AgMo6Se6 (C2/m)
functional: r2SCAN+rVV10
E_form: -0.45 eV per atom

Sr3Ni2Ir7 (R-3m)
functional: r²SCAN
E_form: -0.25 eV per atom

LaPd2Al (P63/mmc)
functional: r²SCAN
E_form: -0.90 eV per atom

Rb4Ce3TbS8 (R-3m)
functional: r2SCAN+rVV10
E_form: -2.14 eV per atom